Computed values

Task: estimate the DFT-PBEsol result for Be_Al in aluminum antimonide (net charge -1 e).
Answer: on-site force constant of Be (in any direction) 6.1 eV/Å²

Task: estimate the DFT-r2SCAN result for Be on Mg's site in MgO (Fm-3m) (neutral, Be relaxed off the site).
Answer: on-site force constant of Be (softest direction) 7.6 eV/Å², on-site force constant of Be (intermediate direction) 11.7 eV/Å² and on-site force constant of Be (stiffest direction) 11.7 eV/Å²

Task: estimate the DFT-HSE06 result for Be_Si in zinc-blende Ge0.5Si0.5 (ordered model, q = -2).
Answer: on-site force constant of Be (in any direction) 9.2 eV/Å²

Task: estimate the DFT-PBEsol result for Be_Zn in zinc oxide (zero net charge).
Answer: on-site force constant of Be (softest direction) 10.8 eV/Å², on-site force constant of Be (intermediate direction) 10.8 eV/Å² and on-site force constant of Be (stiffest direction) 11.1 eV/Å²

Q: What does DFT-HSE06 give for Be_Al in aluminum arsenide (net charge -1 e)?
A: The on-site force constant of Be (in any direction) is 6.8 eV/Å².

Q: What does DFT-HSE06 give for Be on C's site in 4H-SiC (P63mc) (4H polytype, quasi-cubic (k) C site, charge +4, Be relaxed off the site, like an interstitial beside a vacancy) (remark: from a small supercell, whose images affect the defect strongly)?
A: The on-site force constant of Be (softest direction) is 9.0 eV/Å², the on-site force constant of Be (intermediate direction) is 13.3 eV/Å² and the on-site force constant of Be (stiffest direction) is 13.5 eV/Å².